Simulation summary

formula; space group; system; method; remark; interstitial Cu migration barrier along the lowest-energy path [eV]
beta-BiFeO3; -; -; r2SCAN+U (on a learned potential's structures, which DFT didn't relax again where its forces were small, with any size correction from that potential's own relaxations); here with no correction for the supercell's size; 0.77
LuInO3; P63cm; ion: Cu, by: interstitial, directions: 1; r2SCAN (on a learned potential's structures, which DFT didn't relax again where its forces were small, with any size correction from that potential's own relaxations); -; 0.74
Si24O48(O2); #119; -; r2SCAN (on a learned potential's structures, which DFT didn't relax again where its forces were small, with any size correction from that potential's own relaxations); here with no correction for the supercell's size; 1.67
BeGe2O5; #58; ion: Cu, by: interstitial, directions: 1; r2SCAN (on a learned potential's structures, which DFT didn't relax again where its forces were small, with any size correction from that potential's own relaxations); -; 3.23